hybrid DFT (HSE06) predicts that MgHgF4 in #15 has a calculated lowest direct bandgap of 4.50 eV and a bandgap calculated with spin–orbit coupling (SOC) of 4.18 eV.

DFT (r2SCAN) gives Sr6YAl(BO3)6 in #148 a calculated lowest direct bandgap of 5.79 eV.